Computed values

| crystal | symmetry | case | method | result |
|---|---|---|---|---|
| Fe2Mn | Fmmm | - | GGA-PBEsol | volume per atom 10.7 Å3/atom |
| SrLu2H8 | P4/mmm | - | r²SCAN | mass density 4.922 g/cc; mean nearest-neighbour distance 2.188 Å; unit-cell edge length a 5.088 Å; cell parameter along the c axis 5.807 Å; mean nearest-neighbour (NN) distance of lutetium for a coordination number of 8 2.160 Å |
| AsMgSbSn | Cc | - | PET-MAD-S 1.6+D3(BJ) (machine-learned potential) | formation energy per atom -0.28 eV per atom |
| Br2Cl2Li2Mn | Cmmm | 1/1 superlattice | EV93 | magnetic moment 0.71 μB per atom |